Calculated properties

crystal  case  functional  remark  O 1s core ionization energy (relative to the vacuum level of the surface with no adsorbate, calibrated using one experimental peak) [eV]  O 1s binding energy shift relative to the substrate peak [eV]
pristine (0001) facet of α-phase Al2O3  surface O atom (bonded to 2 Al, and to Si of the adsorbate; 0.2 Å above the adsorbate-free surface's top heavy atom) beside reacted SiMeCl3 (split into CH3Cl2Si (on Al and O) and Cl (on Al)), adsorbate coverage of 0.73 per nm²  HSE06 ΔSCF on r2SCAN+rVV10 geometries  its lab check passed, but had no case like this; other products may be lower  537.24  2.01